First-principles data

a-In-Ga-Zn-O (In:Ga:Zn = 2:1:3) containing an O_i defect, at a site where it rests at charge 0 as a peroxide ion, with O bonded to Zn at 1.90 Å, Zn at 2.05 Å, and O bonded to Zn at 2.08 Å, Zn at 2.12 Å, In at 2.14 Å | HSE06 (relaxed in HSE06) (remark: a learned potential made the glass; not checked against measurements, and a related check on crystals missed; one site in one model) | Ec − ε(0/-1) 0.83 eV | Ec − ε(-1/-2) 1.19 eV | ε(0/-2) − Ev 1.31 eV | ε(0/-1) − Ev 1.50 eV | ε(-1/-2) − Ev 1.13 eV
Cl ligand loss on Al/Ni-terminated NiAl(110) (Al(CH3CH(CH2)CH3)Cl2* → Al(CH3CH(CH2)CH3)Cl* + Cl*) | optB88-vdW//rev-vdW-DF2 (remark: the same calculation in rev-vdW-DF2 missed its lab check) | intrinsic activation energy of the surface step, from the adsorbed reactant 0.49 eV | saddle-point energy with respect to the gaseous reactant -1.37 eV
IrAl [Pm-3m, no. 221], silicon on an iridium site at an antiphase domain boundary lying on (110), fault vector 1/2[1-11], slid laterally off the ideal configuration | r2SCAN (remark: not checked against measurements) | ΔE_seg (site adjacent to the fault plane, nearest position, negative = segregation favored) -1.266 eV
SiH3(NEt2) adsorbed on bare monoclinic HfO2(-111), coverage 0.76 per nm², intact | r2SCAN+rVV10 | E_def(surface) 1.24 eV | ΔE_def of the adsorbate 2.39 eV | interaction energy of the strained adsorbate and surface in the distortion/interaction analysis -5.53 eV | adsorption energy contribution from nonlocal vdW correlation -0.67 eV
NbSi2 [P6222, no. 180], silicon atoms randomly occupying niobium lattice sites, 10% of Nb sites, equivalent to 3.2 per 100 total lattice sites | PBEsol (remark: many defects may have changed form on relaxing) | volumetric mass density 5.46 g/cm³ | ΔV/V0 vs. the defect-free crystal with equal site count (uncertainty ≥ 0.5 percentage points) 0.3 %
AlN(0001) with 0.75 ML NH2 + 0.25 ML NH3 on the surface Al atoms, (ethylcyclopentadienyl)(pyrrolyl)ruthenium adsorbed, A = 1.00 nm², P = 10 Pa | transition-state theory on ωB97M-V//r2SCAN+rVV10 (remark: not checked against measurements; the polar slab has an unscreened field) | lg θeq for molecular adsorption at 250 °C, with no reactions considered -6.0
gadolinium- and scandium-doped Pca2_1 HfO2 with the two dopants on 3.12% and 3.12% of the cation sites respectively and 1.56% of the O sites vacant for charge compensation, stress-free, single Hf30GdScO63 special quasirandom structure, collective polarization reversal through the nonpolar tetragonal intermediate | r2SCAN+rVV10 (remark: not checked against measurements) | ferroelectric switching barrier 66.7 meV per formula unit | energy of the polarization-reversed state with respect to the starting state, for a fixed dopant arrangement 11.3 meV per formula unit | c-axis spontaneous polarization, half the polarization change on switching 50.0 μC/cm2
Ti-substituted Pca2₁ HfO2, 3.12% of cation sites, zero external stress, one special quasi-random Hf31TiO64 cell, domain-wall-free switching with interchange of the spacer and polar layers | r2SCAN+rVV10 (remark: not checked against measurements) | ferroelectric switching barrier 82.0 meV per formula unit | energy of the polarization-reversed state with respect to the starting state, for a fixed dopant arrangement 0.0 meV per formula unit | c-axis spontaneous polarization, half the polarization change on switching 54.1 μC/cm2
amorphous InGaZnO4 (a-InGaZnO4), Zn atom (neighbours O at 1.96, 2.00 and 2.03 Å; H at 1.57 Å; nearest metal Zn at 2.72 Å; 1.57 Å from the defect) at an O vacancy holding one H (charge +1; as H on metal; the missing O was bonded to 1 In, 1 Ga and 2 Zn; nearest metals Ga at 2.0 Å, Zn at 2.2 Å, Zn at 2.4 Å, In at 3.0 Å and Ga at 3.1 Å) | LAK ΔSCF on r2SCAN geometries (remark: not checked against measurements; a learned potential made the glass; without the cell's charged background, about 0.2 eV higher per unit of positive charge) | Zn 2p core-level shift (CLS) from the mean Zn binding energy in the pristine film 0.07 eV
hafnon (HfSiO4), oxygen vacancy, charge +1, spin 1/2, about Cs symmetry, nucleus: Hf with 7 O at 2.06 to 2.22 Å, 3.12 Å from the atom with the most spin | PBEsol on HSE06 geometries (remark: this charge is never the stable one) | integrated spin magnetization in the atom's Voronoi volume 0.044 electrons
reaction in water of the OH⁻ anion with the silicon nitride model compound SiF3-NHSi(OH)3 to break the Si–N bond, with 3 extra explicit water molecules and 1 M etchant, via an associative route other than the lowest route identified | ωB97M-V/C-PCM//B3LYP-D4 (remark: this method missed its lab check; ωB97M-V's Si-N barriers are far below those from measured etch rates) | largest free energy barrier at 25 °C measured from the reactants or any preceding minimum 73.1 kJ/mol
Si(100)-(2×1) passivated with one Cl per dimer atom (two per dimer), etch step (*Ge)SiCl3 → *GeCl + SiCl2(g) (SiCl2 leaving; once the site has reacted with 2 Cl2; Ge in place of two of the site's Si neighbours), cell area 1.18 nm² | RPBE//r2SCAN+rVV10 (remark: not checked against measurements; includes the strain of a crowded layer) | energy change of the surface reaction up to the adsorbed products, without desorption 0.38 eV
bare copper(111), reaction HfCp(NMe2)3 → C11H22HfN3* + H* (by C-H scission; HfCp(NMe2)3 = (cyclopentadienyl)tris(dimethylamido)hafnium) at a full inhibitor layer of pivalic acid (bound by tBuCOOH → C5H9O2* + ½ H2; 3.4 per nm²), less one molecule per cell,, A = 1.48 nm², P = 10 Pa | transition-state theory on optB88-vdW//r2SCAN+rVV10 (remark: not checked against measurements; an unconfirmed saddle; assumes that the H is carried off; the inhibitors move aside, over an unknown barrier; with estimated vibrations) | log10 of the net turnover frequency in s⁻¹ at 150 °C, neglecting competing reactions -6.3 | log10 of the net turnover frequency in s⁻¹ at 250 °C, neglecting competing reactions -5.3 | log10 of the net turnover frequency in s⁻¹ at 350 °C, neglecting competing reactions -4.8
gaseous NiCl2(cod)⁻, doublet, anion of: dichloro(1,5-cyclooctadiene)nickel | ωB97X-D3(BJ) | E_ZPE 5.042 eV
a-InGaO (In:Ga = 1:5), Ga atom (bonded to 5 O; 3.91 Å from the defect) at interstitial H (charge +1; as a hydroxyl; nearest metals Ga at 2.3 Å, Ga at 2.4 Å, Ga at 2.5 Å, In at 3.1 Å and In at 3.2 Å) | LAK on r2SCAN geometries (remark: such values missed their lab check; a learned potential made the glass) | nuclear quadrupole coupling constant C_Q of ⁷¹Ga -18.2 MHz
amorphous Al2O3 with 7.2 OH groups/nm², surface O atom (bonded to H and 2 Al, and to Hf of the adsorbate; donating an H bond to O; 1.4 Å below the adsorbate-free surface's top heavy atom) beside intact adsorbed HfCl4, adsorption density 0.90 nm⁻² | r2SCAN ΔSCF on r2SCAN+rVV10 geometries (remark: its lab check passed, but had no case like this; one small patch, and a learned potential made the glass; the surface is metastable, as it has a lower form; a bond of the surface opens) | BE(O 1s) relative to E_vac of the surface prior to adsorption (single-line experimental calibration) 537.38 eV | XPS chemical shift of O 1s from the substrate component 1.35 eV | initial-state contribution to the O 1s core-level shift relative to the substrate peak 1.13 eV | screening component of the substrate-referenced oxygen 1s binding-energy shift 0.22 eV